Simulation summary

r2SCAN+rVV10 gives NiSi [Pmmn] a density of states within about 0.2 eV of the Fermi level of 0.268 states/eV per atom and a mean Fermi velocity of 5.945 10⁵ m/s.
DFT (PBE) predicts that Ca3Mn2O7 [Cmcm] (uniaxially strained by -2.4% along [001]) has a longest distance from Ca to its first shell of neighbours of 2.698 Å and a mean transverse strain of 0.587 %.
DFT (PBEsol) gives orthorhombic-I HfO2 [Pbca] (+1.6% biaxial strain in the (100) plane) a calculated smallest direct gap of 3.923 eV. Measurements on unstrained HfO2 (phase not stated) find a smallest direct gap of 5.9 eV.
DFT (PBEsol) predicts that HfZrGe2O8 [I-4m2] (-4.5% biaxial strain in the (001) plane) has a calculated band gap of 4.20 eV.
DFT (PBEsol) gives a sheet of HfSnS2Se2 (+6% biaxial strain in its plane) a mean distance to the nearest neighbour of 2.635 Å, a height between the outermost atoms of 3.061 Å, a shortest distance from S to its first shell of neighbours of 2.597 Å and a longest distance from S to its first shell of neighbours of 2.631 Å.
HSE03 predicts that Ba2HfRuO6 [P4/mmm] (remark: not the ground state) has a calculated band gap of 0.00 eV.
PBE+D3(BJ) predicts that HfTe2 [P-3m1] (-2% biaxial strain in the (0001) plane) has a strain normal to the (0001) plane of 1.063 %.
GLLB-SC predicts that MgZnO2 [P3m1] (+2% biaxial strain in the (10-10) plane) has a mean electron effective mass of 0.33 m_e.
DFT (PBE) predicts that ZrTi3O8 [P1] (remark: doubtful) has a hole mass (harmonic mean over directions) of 1.582 m_e.
DFT (PBEsol) predicts that HfSnO4 [Cmmm] (at 2.5 GPa) (remark: without LO-TO splitting) has a highest zone-center phonon frequency of 776 cm-1.
GFN1-xTB (tight binding) predicts that Ge2SiC [Pmm2] has a volume of 17.7 Å³/atom.
WC predicts that Ti4Al2CN [P-3m1] (-1.5% uniaxial strain along [1-100]) has a calculated band gap of 0.00 eV.
r2SCAN meta-GGA gives ZrSn3S8 [R-3m] (+1.5% biaxial strain in (0001), no Poisson relaxation) a calculated band gap of 1.05 eV.
PBE+D3 predicts that Cs2Se [P63/mmc] has a volume of 44.0 Å³/atom.
DFT (PBE) gives CdZn2O3 [C2] a volume of 13.7 Å³/atom.
PBE+D3(BJ) predicts that PbCdSe2 [P-6m2] (remark: doubtful) has a density of states within about 0.2 eV of the Fermi level of 0.038 states/eV per atom.
PET-OMat-S (machine-learned potential) predicts that LiCr3O8 [Pnnm] (-1% uniaxial strain along [001]) (remark: not the ground state) has a volume of 12.5 Å³/atom.
DFT (PBE) gives Zn6S5Se [P3m1] a hole mass (harmonic mean over directions) of 0.419 m_e.
MACE-MPA-0 (machine-learned potential) predicts that Fe3C2 [Pnma] has a lowest optical phonon at the zone centre (negative if imaginary) of 50.44 cm⁻¹.
r2SCAN+D3(BJ)-ATM gives GeSSe [P3m1] an elastic constant C33 of 28.08 GPa, an elastic constant C44 of 8.62 GPa and a Poisson's ratio (Hill average) of 0.241.
r2SCAN meta-GGA predicts that Zr3Bi [P63/mmc] has a density of states within about 0.2 eV of the Fermi level of 1.177 states/eV per atom.
DFT (PBE) gives CdV2O6 [C2/m] a calculated smallest direct gap of 2.474 eV.
r2SCAN meta-GGA predicts that AlN has an elastic constant C33 of 384.7 GPa, an elastic constant C44 of 123.1 GPa, a Poisson's ratio (Hill average) of 0.239, a Vickers hardness (empirical estimate) of 20.05 GPa, a longitudinal speed of sound in a polycrystal of 10.88 km/s and a transverse speed of sound in a polycrystal of 6.371 km/s. Experiment gives it a C33 of 395 GPa (wurtzite), a C44 of 125 GPa, a Poisson's ratio of 0.25 (ceramic, hot-pressed), a Vickers hardness of 1200 kgf/mm² (hexagonal), a longitudinal speed of sound of 10.57 km/s and a transverse speed of sound of 6.27 km/s (typical polycrystalline ceramic, density 3.23 g/cm3).
r2SCAN meta-GGA gives SnPb3Te4 [R3m] a volume of 34.6 Å³/atom.
DFT (PBE) predicts that NaEuZn2 [P4/mmm] (external pressure of 1 GPa) has a volume of 23.9 Å³/atom.
DFT-LDA predicts that SnSi2C3 [I-4m2] has a formation energy of 0.20 eV/atom.
DFT (PBEsol) gives an isolated sheet of GeSe an ionization energy of 4.51 eV.
HSE06 hybrid DFT predicts that wurtzite BeSe [P63mc] has a calculated smallest direct gap of 4.993 eV. Experiment gives BeSe (zincblende, F-43m) a smallest direct gap of 5.5 eV (direct gap at zone centre).
DFT (PBEsol) gives LiAuCuTl [F-43m] a density of states within about 0.2 eV of the Fermi level of 0.271 states/eV per atom and a mean Fermi velocity of 11.77 10⁵ m/s.
r2SCAN meta-GGA gives a sheet of Pt2OTe a density of states within about 0.2 eV of the Fermi level of 0.763 states/eV per atom.
DFT (PBE) predicts that Ge3Si3N8 [P-6] (+2.4% biaxial strain in (11-20), no Poisson relaxation) has an energy relative to the unstrained cell of 18.68 meV/atom and a mean in-plane stress, positive in tension of 10.71 GPa.
WC gives fluorite-type CoSi2 a density of states within about 0.2 eV of the Fermi level of 0.339 states/eV per atom and a mean Fermi velocity of 7.551 10⁵ m/s.